First-principles data

Crystal; Symmetry; Case; Functional; Remark; Result; observed
Mn; Fmmm; -; PBEsol; -; "density of states N(E) averaged over approximately EF ± 0.4 eV 1.681 states/eV per atom; maximum local spin moment 1.444 μB"; Mn (α-Mn, I-43m): ordered moment = 1.9 μB (for Mn, first of four inequivalent Mn sites)
Ta₂I₂F₁₁; C2; -; r2SCAN; -; density of states N(E) averaged over approximately EF ± 0.4 eV 0.154 states/eV per atom; -
Ga3B3N4P2; P3m1; -; rev-vdW-DF2; -; density of states N(E) averaged over approximately EF ± 0.4 eV 0.236 states/eV per atom; -
NiIn₄; Ccce; +1% biaxial strain in the (001) plane; PBE; -; density of states N(E) averaged over approximately EF ± 0.4 eV 0.494 states/eV per atom; -
Mg₁₀TlAl; C2; -; r2SCAN; -; density of states N(E) averaged over approximately EF ± 0.4 eV 0.362 states/eV per atom; -
PtNi₃TiSi; P3m1; -; PBEsol; -; density of states N(E) averaged over approximately EF ± 0.4 eV 0.716 states/eV per atom; -
MnNiS₂; Fd-3m; -; rVV10; doubtful; "density of states N(E) averaged over approximately EF ± 0.4 eV 0.582 states/eV per atom; spin polarisation near the Fermi level 4.80 %; maximum local spin moment 3.413 μB"; -
NbZr₃O₈; I4/mmm; at 1.5 GPa; PBEsol; -; density of states N(E) averaged over approximately EF ± 0.4 eV 0.331 states/eV per atom; -
Ta2Nb3MoC6; P3m1; -; PW91; -; density of states N(E) averaged over approximately EF ± 0.4 eV 0.377 states/eV per atom; -
CuC₅As₃H₄S; P2₁; at 4 GPa; rVV10; -; density of states N(E) averaged over approximately EF ± 0.4 eV 0.157 states/eV per atom; -
V₃Al₂N; P4₁32; +2% biaxial strain in the (001) plane; r2SCAN; -; "density of states N(E) averaged over approximately EF ± 0.4 eV 0.572 states/eV per atom; total energy per atom referenced to zero strain 11.54 meV per atom; ⟨σ∥⟩ (tension positive) 7.678 GPa"; -
LiAuB₂C₂; Imm2; -; PBEsol; -; density of states N(E) averaged over approximately EF ± 0.4 eV 0.136 states/eV per atom; -
Mn₄Ni₃Pd; Im-3m; on the lattice of Mn4Zn3Pd; LDA; -; "density of states N(E) averaged over approximately EF ± 0.4 eV 0.875 states/eV per atom; maximum local spin moment 3.260 μB"; -
alpha-AgF₂; -; +3% biaxial strain in the (001) plane, other dimensions held; rev-vdW-DF2; -; "density of states N(E) averaged over approximately EF ± 0.4 eV 0.502 states/eV per atom; total energy per atom referenced to zero strain 9.485 meV per atom; ⟨σ∥⟩ (tension positive) 3.863 GPa"; -
NbMo₃Se₈; Pmm2; -; GFN1-xTB (tight binding); doubtful: it relaxed to a cell whose proportions differ from the given one's by over 8%; "density of states N(E) averaged over approximately EF ± 0.4 eV 0.319 states/eV per atom; Hill shear modulus 20.76 GPa; polycrystalline Young's modulus (Hill) 54.20 GPa; νH 0.306"; -
HfPd₄Te₅Se₅; P3m1; -; r2SCAN+rVV10; -; density of states N(E) averaged over approximately EF ± 0.4 eV 0.389 states/eV per atom; -
Hf7ZrC8; C2/m; at 2.5 GPa; LDA; -; density of states N(E) averaged over approximately EF ± 0.4 eV 0.141 states/eV per atom; -
Ti₂PtNiSi₂; Pmn2₁; -1.5% biaxial strain in the (010) plane; rev-vdW-DF2; -; density of states N(E) averaged over approximately EF ± 0.4 eV 0.450 states/eV per atom; -
Ta2ZrTiO8; Pmm2; -; RPBE+U; doubtful; "density of states N(E) averaged over approximately EF ± 0.4 eV 0.330 states/eV per atom; spin polarisation near the Fermi level -0.28 %"; -
TaWS2Se2; P3m1; +0.5% biaxial strain in the (0001) plane; r2SCAN+D3(BJ); -; "density of states N(E) averaged over approximately EF ± 0.4 eV 0.319 states/eV per atom; total energy per atom referenced to zero strain 0.719 meV per atom; ⟨σ∥⟩ (tension positive) 1.275 GPa"; -
Ta₃VS₈; P3m1; -; PBE+D3(BJ); -; "density of states N(E) averaged over approximately EF ± 0.4 eV 0.604 states/eV per atom; spin polarisation near the Fermi level -8.79 %; maximum local spin moment 0.676 μB"; -
ReMoO₅; Cc; -; WC; -; density of states N(E) averaged over approximately EF ± 0.4 eV 0.363 states/eV per atom; -
SbB5N6; P3m1; -; r2SCAN; -; density of states N(E) averaged over approximately EF ± 0.4 eV 0.136 states/eV per atom; -
CsBa₂; P6₃/mmc; -; LDA; -; density of states N(E) averaged over approximately EF ± 0.4 eV 1.486 states/eV per atom; -
Mo₂Re₂SSe₇; P3m1; at 4 GPa; r2SCAN+D3(BJ); -; density of states N(E) averaged over approximately EF ± 0.4 eV 0.530 states/eV per atom; -
CeNO₄; Cmcm; -3% uniaxial strain along [100]; PBE; doubtful; "density of states N(E) averaged over approximately EF ± 0.4 eV 0.761 states/eV per atom; spin polarisation near the Fermi level 83.22 %"; -
HfZrTi₂Mo₂N₆; Pm; +1% biaxial strain in the (001) plane; PBE; -; "density of states N(E) averaged over approximately EF ± 0.4 eV 0.364 states/eV per atom; total energy per atom referenced to zero strain 2.711 meV per atom; ⟨σ∥⟩ (tension positive) 4.207 GPa"; -
Sr₂Cu₃O₄Br₂; I4/mmm; -1% uniaxial strain along [001]; vdW-DF; -; "density of states N(E) averaged over approximately EF ± 0.4 eV 0.310 states/eV per atom; maximum local spin moment 0.000 μB"; -
TaVO₅; Cmmm; at 4.5 GPa; PBEsol; -; density of states N(E) averaged over approximately EF ± 0.4 eV 0.132 states/eV per atom; -
As₂AlB₃N₆; P3m1; at 6 GPa; PBE; -; density of states N(E) averaged over approximately EF ± 0.4 eV 0.176 states/eV per atom; -
MoSb₂; Pnnm; on the lattice of CrSb2; PBE; -; density of states N(E) averaged over approximately EF ± 0.4 eV 0.799 states/eV per atom; -
InAl5N3As3; P3m1; at 2 GPa; PBE+D3(BJ); -; density of states N(E) averaged over approximately EF ± 0.4 eV 0.205 states/eV per atom; -